Simulation summary

When the (10-10) facet of YNi2Ge (space group P63/mmc, No. 194) (d_slab = 10.5 Å) is calculated with SOGGA, the vacuum work function is 3.45 eV.
We ran DFT-PBEsol on the (110) surface of Fe2PtAl3 (space group P4/mmm) (8.2 Å film) and found that its vacuum work function is 4.86 eV.
We ran TM on a freestanding sheet of Hf3ZrTiSe9Cl (middle one of the dopant pairs) and found that its vacuum work function is 4.91 eV.
When the (001) facet of BaNiGa2 (space group Cmcm, No. 63) (d_slab = 10.6 Å) is calculated with DFT-HSE06, the vacuum work function is 3.18 eV.